First-principles data

With HSE06, we obtain for substitutional Ni on the Ti site in rutile TiO2 in P42/mnm, no. 136 (charge -2, spin 1, about D2h symmetry, nucleus: Ti with 6 O at 1.87 to 2.01 Å, 2.9 Å from the atom with the most spin, mean of 2 alike) (remark: not checked against measurements) a nuclear quadrupole coupling constant C_Q of ⁴⁷Ti of 20.9 MHz and a η_EFG of 0.20.